LAK ΔSCF on r2SCAN geometries gives an In atom (neighbours O at 2.03, 2.14, 2.14 and 2.23 Å; H at 1.86 Å; nearest metal Ga at 3.12 Å; 1.86 Å from the defect) at an O vacancy holding one H (charge +1; as H on metal; the missing O was bonded to 3 In; nearest metals In at 2.0 Å, In at 2.2 Å, In at 2.2 Å, Ga at 3.0 Å and Zn at 3.1 Å) in amorphous In-Ga-Zn-O (In:Ga:Zn = 4:2:3) (remark: not checked against measurements; a learned potential made the glass; without the cell's charged background, about 0.2 eV higher per unit of positive charge) an In 3d chemical shift in binding energy, referenced to the average of all In sites in the defect-free film of 0.06 eV.
r2SCAN+rVV10//rev-vdW-DF2 gives CF3CO* → CF2CO* + F* on Rh(211) (remark: not checked against measurements; the slab's lower magnetic state isn't used) a reaction energy relative to isolated adsorbed species, without coadsorbate interactions of -0.89 eV.
LAK on r2SCAN geometries gives an In atom (neighbours O at 2.13, 2.14, 2.15 and 2.20 Å; nearest metal Ga at 3.12 Å; 1.36 Å from the defect) at an O vacancy (charge +1; the missing O was bonded to 1 In and 2 Ga; nearest metals In at 1.4 Å, Ga at 1.8 Å, Ga at 3.2 Å, Ga at 3.3 Å and Ga at 3.4 Å) in amorphous In-Ga-Zn oxide (In:Ga:Zn = 1:4:1) (remark: a learned potential made the glass; this form is never the stable one in HSE06) a s-channel spin population in the atom's projector augmented-wave sphere of 0.066 electrons, an atomic p spin population (PAW sphere) of 0.056 electrons and a d contribution to the atomic spin moment inside the PAW sphere of 0.010 electrons.
rev-vdW-DF2 gives CH3CH2CH on (010)-oriented ScSi with a mixed Sc/Si terminating layer (crystal axes chosen so that c < a < b) a d_min(C–Si), adsorbate C to surface Si of 1.95 Å, a d_min(C–Sc), adsorbate C to surface Sc of 2.37 Å, a d_min(H–Sc), adsorbate H to surface Sc of 2.29 Å, a r_max(C–H), adsorbate-internal bonds of 1.12 Å and a C-C bond length of the adsorbed species of 1.54 Å.
r2SCAN gives interstitial N at the coincidence interface of Si-terminated NiSi2(111) with Ti-terminated TiN(111) (most stable site, one solute atom per 0.88 nm², matched at 7:12 surface cells, rotated by 10.9°, TiN strained by -2.8% and -2.8%) (remark: an idealized interface, with no sites tried inside the TiN) a shortest N–Si interatomic distance involving the solute of 1.72 Å, a shortest N–Ti interatomic distance involving the solute of 1.94 Å, a shortest N–Ni interatomic distance involving the solute of 2.03 Å, a net atomic charge of the N solute (Bader) of -1.96 e and a Voronoi volume of the N solute of 9.6 Å^3.
rev-vdW-DF2 on r2SCAN+rVV10 geometries gives the reaction Ti-O + H2O → Ti-OH + H-O of one molecule with one Ti-O bond in amorphous phase of TiO2 (at one 1.92 Å bond picked as typical, with the attacked Ti bonded to 6 O, and the leaving O to 3 Ti at angles of 97° and 155° to the bond) (remark: the same calculation in r2SCAN+rVV10 missed its lab check on reaction energies; a learned potential made the glass; other bonds change too; the search is unsure in glasses with a metal; the attacked bond doesn't fully break) a product-state energy with the free molecule plus empty glass as the zero of energy (negative = more stable) of 0.47 eV.
RPBE//rev-vdW-DF2 predicts that atomic fluorine adsorbed on Si-terminated NiSi2(111) (remark: the same calculation in rev-vdW-DF2 missed its lab check) has an E_ad (negative = bound) of -5.01 eV and a formation energy (reference species: HF(g), H2(g)) of -1.33 eV.
rev-vdW-DF2//r2SCAN+rVV10 gives the reaction GeH4(g) + H* → GeH3* + H2(g) (exchange with a surface group; the two bonds swap partners) at a surface Si atom on H-passivated Si(001)-(2×1) with −3.0% biaxial in-plane strain (2.22 nm² cell) (remark: not checked against measurements; a lower path may exist) a ΔE‡ (from the adsorbed state) of 2.48 eV, an E_TS relative to separated reactants of 2.31 eV, an E_b,rev referenced to the adsorbed products of 2.70 eV and an overall activation energy, largest rise from any state to a later one, with desorption included of 2.48 eV.